formula & space group & functional & result \\
\hline
Pd$_{4}$Au$_{2}$Bi$_{3}$ & C2/m & r2SCAN & d$_{NN}$(Pd–Bi) 2.75 Å; d$_{NN}$(Pd–Au) 2.78 Å \\
Ru$_{2}$NbGe & I4/mmm & r2SCAN & d$_{NN}$(Ru–Ge) 2.69 Å; d$_{NN}$(Ru–Nb) 2.69 Å \\
Y$_{3}$Co$_{2}$Zn$_{9}$ & Immm & r2SCAN & distance between nearest zinc atoms 2.49 Å; d$_{NN}$(Co–Zn) 2.51 Å; d$_{NN}$(Y–Zn) 2.95 Å; d$_{NN}$(Y–Co) 2.97 Å \\
CeTe$_{2}$S & Cmcm & r²SCAN+rVV10 & d$_{NN}$(Ce–S) 2.82 Å; distance between nearest tellurium atoms 3.00 Å \\
Fr$_{2}$Ni$_{3}$Se$_{4}$ & Fmmm & r²SCAN+rVV10 & d$_{NN}$(Ni–Se) 2.32 Å; d$_{NN}$(Fr–Se) 3.62 Å \\
Sc$_{3}$Pd$_{2}$PtIn$_{3}$ & P-62m & r2SCAN & d$_{NN}$(Pt–In) 2.73 Å; d$_{NN}$(Pd–In) 2.78 Å; d$_{NN}$(Sc–Pd) 2.92 Å \\
LaNi$_{6}$Ga$_{4}$ & P-6m2 & r2SCAN & d$_{NN}$(Ni–Ga) 2.38 Å; d$_{NN}$(La–Ga) 3.06 Å \\
SrEuNb$_{4}$O$_{12}$ & Amm2 & r2SCAN & d$_{NN}$(Nb–O) 1.89 Å; d$_{NN}$(Eu–O) 2.47 Å; d$_{NN}$(Sr–O) 2.54 Å \\
Rh$_{9}$Ir$_{2}$Zn & P4/mmm & r2SCAN & d$_{NN}$(Rh–Ir) 2.66 Å; distance between nearest rhodium atoms 2.68 Å; d$_{NN}$(Rh–Zn) 2.69 Å \\
cesium scandium uranium selenide (Cs₂Sc₂USe₆) & C2/m & r²SCAN+rVV10 & d$_{NN}$(Sc–Se) 2.72 Å; d$_{NN}$(U–Se) 2.82 Å; d$_{NN}$(Cs–Se) 3.54 Å \\
La4Y3 & I4/mmm & r2SCAN & distance between nearest yttrium atoms 3.56 Å; d$_{NN}$(La–Y) 3.67 Å; distance between nearest lanthanum atoms 3.73 Å \\
C$_{2}$H$_{9}$B$_{3}$Cl$_{2}$N$_{4}$ & P-1 & r²SCAN+rVV10 & d$_{NN}$(H–N) 1.01 Å; d$_{NN}$(C–H) 1.09 Å; d$_{NN}$(B–N) 1.40 Å; d$_{NN}$(B–Cl) 1.79 Å \\
CdMnCl$_{4}$ & R-3m & r²SCAN+U+rVV10 & d$_{NN}$(Mn–Cl) 2.56 Å; d$_{NN}$(Cd–Cl) 2.62 Å \\
CaLa5Te6 & C2/m & r²SCAN+rVV10 & d$_{NN}$(Ca–Te) 3.15 Å; d$_{NN}$(La–Te) 3.22 Å \\
FrYTe$_{4}$ & P4/nbm & r²SCAN+rVV10 & distance between nearest tellurium atoms 2.80 Å; d$_{NN}$(Y–Te) 3.20 Å; d$_{NN}$(Fr–Te) 3.97 Å \\
Na$_{2}$Ni(CO$_{3}$)$_{2}$ & R-3 & r²SCAN+U & d$_{NN}$(C–O) 1.29 Å; d$_{NN}$(Ni–O) 2.07 Å; d$_{NN}$(Na–O) 2.29 Å \\